Computed values

Q: What does r²SCAN give for S at the O position paired with Sc at the Hf position (SO–ScHf) in monoclinic hafnium(IV) oxide in P21/c (O site (3 × Hf, 2.04–2.14 Å), q = +1) (remark: such values missed their lab check)?
A: The initial-state O 1s core-level shift ΔE_B with respect to the perfect crystal for the atom at 1.9 Å from the defect centre is 2.35 eV, the initial-state O 1s core-level shift ΔE_B with respect to the perfect crystal for the atom at 2.3 Å from the defect centre is 0.22 eV, the initial-state O 1s core-level shift ΔE_B with respect to the perfect crystal for the atom at 2.4 Å from the defect centre is 0.03 eV, the initial-state O 1s core-level shift ΔE_B with respect to the perfect crystal for the atom at 2.6 Å from the defect centre is -0.05 eV, the initial-state O 1s core-level shift ΔE_B with respect to the perfect crystal for the atom at 3.2 Å from the defect centre is 0.30 eV and the initial-state O 1s core-level shift (CLS, binding-energy scale) from the perfect lattice for one atom in the shell 3.3 Å from the defect center, ranked 3rd of the shell's 3 site classes by decreasing value is 0.12 eV.